Relaxed structures from a DFT study of these cases:
- MoCl5 adsorbed on a full inhibitor layer of aniline (bound by aniline + OH* → C6H6N* + H2O; 3.3 per nm²) on hydroxylated hexagonal La2O3(0001), with 10.0 OH per nm²
- the reaction [C6H6N]* + MoCl5 → Cl* + [C6H6N]MoCl4 at a full inhibitor layer of aniline (bound by aniline + OH* → C6H6N* + H2O; 3.3 per nm²) on hydroxylated hexagonal La2O3(0001), with 10.0 OH per nm²
- the reaction MoCl5 → MoCl4* + Cl* at a full inhibitor layer of aniline (bound by aniline + OH* → C6H6N* + H2O; 3.3 per nm²) on hydroxylated hexagonal La2O3(0001), with 10.0 OH per nm²
- the reaction O-H* + MoCl5 → O-MoCl4* + HCl at a full inhibitor layer of aniline (bound by aniline + OH* → C6H6N* + H2O; 3.3 per nm²) on hydroxylated hexagonal La2O3(0001), with 10.0 OH per nm²
- MoCl5 adsorbed on a full inhibitor layer of aniline (bound by aniline + OH* → C6H6N* + H2O; 3.3 per nm²), less one molecule per cell, on hydroxylated hexagonal La2O3(0001), with 10.0 OH per nm²
- the reaction MoCl5 → MoCl4* + Cl* at a full inhibitor layer of aniline (bound by aniline + OH* → C6H6N* + H2O; 3.3 per nm²), less one molecule per cell, on hydroxylated hexagonal La2O3(0001), with 10.0 OH per nm²
- the reaction O-H* + MoCl5 → O-MoCl4* + HCl at a full inhibitor layer of aniline (bound by aniline + OH* → C6H6N* + H2O; 3.3 per nm²), less one molecule per cell, on hydroxylated hexagonal La2O3(0001), with 10.0 OH per nm²
- the reaction [C6H6N]* + MoCl5 → Cl* + [C6H6N]MoCl4 at a full inhibitor layer of aniline (bound by aniline + OH* → C6H6N* + H2O; 3.3 per nm²), less one molecule per cell, on hydroxylated hexagonal La2O3(0001), with 10.0 OH per nm²

They can include metastable forms and reference structures, such as a clean host or a free molecule. Learned potentials proposed many of the starting structures, and made any amorphous part.

A slab (C12ClH21La36N2O57), relaxed in r2SCAN+rVV10 with the first 45 atoms held:
129
Lattice="11.7859 0 0 -5.893 10.2069 0 0 0 30" pbc="T T F"
O 1.963 1.134 6
O 5.891 1.134 6
O 9.82 1.134 6
O -0.001 4.536 6
O 3.927 4.536 6
O 7.856 4.536 6
O -1.966 7.938 6
O 1.963 7.938 6
O 5.891 7.938 6
La -0.001 2.267 6.603
La 3.928 2.267 6.603
La 7.856 2.267 6.603
La -1.965 5.67 6.603
La 1.963 5.67 6.603
La 5.892 5.67 6.603
La -3.93 9.072 6.603
La -0.001 9.072 6.603
La 3.928 9.072 6.603
O 3.926 0 8.106
O 7.855 0 8.106
O 11.784 0 8.106
O 1.962 3.402 8.106
O 5.891 3.402 8.106
O 9.82 3.402 8.106
O -0.002 6.805 8.106
O 3.926 6.805 8.106
O 7.855 6.805 8.106
La 1.96 1.131 9.585
La 5.888 1.131 9.585
La 9.817 1.131 9.585
La -0.005 4.533 9.585
La 3.924 4.533 9.585
La 7.853 4.533 9.585
La -1.969 7.936 9.585
La 1.96 7.936 9.585
La 5.888 7.936 9.585
O -0.004 2.265 10.241
O 3.924 2.265 10.241
O 7.853 2.265 10.241
O -1.968 5.668 10.241
O 1.96 5.668 10.241
O 5.889 5.668 10.241
O -3.933 9.07 10.241
O -0.004 9.07 10.241
O 3.924 9.07 10.241
O 5.888 1.072 12.03
O 1.882 1.153 12.032
O 9.89 1.173 12.046
O 5.891 7.908 11.954
O 3.977 4.572 12.097
O 7.801 4.565 12.092
O -1.921 7.895 12.12
O 1.908 7.922 12.112
O 0.001 4.54 12.257
La 3.884 2.226 12.68
La 7.88 2.226 12.697
La -2.04 5.633 12.746
La 2.04 5.663 12.722
La 5.893 5.757 12.722
La -3.98 9.077 12.736
La -0.017 9.097 12.662
La 3.977 9.1 12.723
La 0.011 2.228 12.851
O 5.858 2.881 14.178
O 4.006 7.158 14.217
O 5.897 9.818 14.159
O 2.452 3.203 14.331
O 9.318 3.238 14.329
O -4.001 7.173 14.33
O 3.638 0.213 14.354
O 8.126 0.25 14.456
H 5.918 3.705 14.723
O 0.009 8.778 15.026
O -1.622 5.852 15.101
O 1.672 5.889 15.079
O 5.927 5.262 15.332
O 0.053 2.248 15.458
La 5.855 0.878 15.747
La 3.696 4.696 15.733
La 5.817 7.823 15.655
La 2.113 1.23 15.836
La 8.149 4.716 15.83
La 9.714 1.402 15.868
La -2.023 8.018 15.897
La 2.025 8.013 15.885
La 0.038 4.579 16.102
O 4.172 2.514 16.634
O 7.457 2.491 16.667
O -4.236 9.149 16.722
O 4.238 9.373 16.739
O 3.739 6.626 17.183
O 0.023 6.929 17.223
O -1.65 10.037 17.247
O -1.814 3.506 17.333
H 7.532 2.306 17.61
H 4.149 2.39 17.594
H -4.043 9.154 17.668
H 3.966 9.302 17.662
N -3.1 6.323 17.753
N 1.868 4.159 17.859
H 6.062 6.06 17.978
H -2.118 6.286 18.037
H 3.912 6.901 18.086
H 0.147 7.196 18.14
Cl 1.53 9.955 18.097
H 0.437 1.96 18.182
H -2.074 3.662 18.245
H 2.364 4.999 18.158
H -1.543 10.138 18.199
C 1.381 1.952 18.725
C 2.175 3.128 18.702
C 6.527 6.594 18.806
C -3.854 6.743 18.821
C 1.73 0.852 19.505
C 3.316 3.129 19.546
H -4.813 10.188 19.523
H 3.936 4.022 19.578
H 4.669 6.851 19.86
C 5.743 7.015 19.873
C -3.295 7.337 19.976
H -2.216 7.459 20.026
C 2.88 0.866 20.285
C 3.658 2.024 20.307
H 3.148 0.006 20.884
H 4.547 2.064 20.927
C 6.314 7.602 20.997
C -4.087 7.744 21.036
H 5.699 7.922 21.828
H -3.619 8.18 21.912
